CaMgPt2Al in I-4m2, (100) surface, 8.2 Å film by r2SCAN+D3(BJ) (remark: doubtful: it includes the strain energy of another functional's geometry) → surface energy per unit area 1.4 J/m^2
AlCoLa (010) in P21/c, thickness t = 8.8 Å by r2SCAN+rVV10 → surface energy per unit area 1.3 J/m^2
IrCuS2 (11-20) in R-3m, thickness t = 14.3 Å by HSE12s (remark: doubtful: it includes the strain energy of another functional's geometry) → surface energy per unit area 1.1 J/m^2
Au6RhZr2 (100) in C2/m, thickness t = 12.0 Å by HSE12s (remark: doubtful: it includes the strain energy of another functional's geometry) → surface energy per unit area 1.3 J/m^2
PdCo2 (10-10) in P-62m, thickness t = 11.7 Å by HSE (remark: doubtful: it includes the strain energy of another functional's geometry) → surface energy per unit area 1.2 J/m^2
Al2MgBaSi (010) in Imm2, thickness t = 9.2 Å by PET-OMAD-S (machine-learned potential) → surface energy per unit area 0.8 J/m^2
Ni2Mn3 (101) in P4/mmm, thickness t = 10.8 Å by GGA-PBEsol (remark: doubtful) → surface energy per unit area 2.5 J/m^2
Ta2HfC2 (010) in Immm, thickness t = 4.3 Å by HSE (remark: doubtful: it includes the strain energy of another functional's geometry) → surface energy per unit area 2.6 J/m^2
Ag5Au3 (100) in I-4m2, thickness t = 8.1 Å by r²SCAN → surface energy per unit area 1.1 J/m^2
CeYbSe3 (110) in Cmcm, thickness t = 15.2 Å by r²SCAN (remark: doubtful: it includes the strain energy of another functional's geometry) → surface energy per unit area 0.8 J/m^2
PdPtMgGe (110) in F-43m, thickness t = 4.4 Å by r²SCAN → surface energy per unit area 0.8 J/m^2
ScRu2Ga2 in P4/mbm, (100) surface, 7.0 Å film by HSE (remark: doubtful: it includes the strain energy of another functional's geometry) → surface energy per unit area 2.1 J/m^2
Ti2GaN in R3m, (11-20) surface, 8.9 Å film by r²SCAN → surface energy per unit area 2.2 J/m^2
Zr2HfC3 (110) in I4/mmm, thickness t = 9.3 Å by GGA-PBEsol → surface energy per unit area 1.9 J/m^2
GaZnPdRh (110) in F-43m, thickness t = 12.7 Å by vdW-DF3-opt1 (remark: doubtful: it includes the strain energy of another functional's geometry) → surface energy per unit area 1.5 J/m^2
AlCa2F8 (100) in C2/m, thickness t = 4.4 Å by LDA → surface energy per unit area 0.8 J/m^2